DFT (LDA) run on PtAu3 (space group P-6m2), Co substituting for Pt, 1 in 9 finished: spin polarization P close to the Fermi level = -14.85 %, cell spin magnetic moment = 1.679 μB, largest local spin magnetic moment μ_spin = 1.819 μB
DFT-PBEsol run on ordered In0.5Ga0.5S (space group I4/mcm, #140), cadmium incorporated on the gallium sublattice (Cd_Ga), 1 of 8 replaced finished: N(E) within ~0.4 eV of EF = 0.189 states/eV per atom
DFT-HSE06 run on Ti2MoAu (space group Fm-3m) finished: calculated bandgap energy = 0.00 eV
DFT-r2SCAN run on ordered MoAs0.75P0.25 (space group Pm, #6), neutral phosphorus vacancy (V_P), 32 atoms/cell finished: N(E) within ~0.4 eV of EF = 0.605 states/eV per atom
DFT-r2SCAN run on YZr2N3 (space group P-3m1) finished: calculated bandgap energy = 0.00 eV
DFT-r2SCAN run on SrLaCu2As2 (space group P-3m1, #164), (11-20) surface plane, thickness t = 8.3 Å finished: γ_surf = 1.11 J m-2
DFT-r2SCAN run on Ca2BiSbO7 (space group Imma, #74) finished: electron effective mass m* = 0.33 mₑ
r2SCAN+rVV10 run on Hf4Zr4Ir4Co3Ni (space group P-43m, #215) (remark: not the ground state) finished: net magnetic moment μ = 0.35 μ_B/atom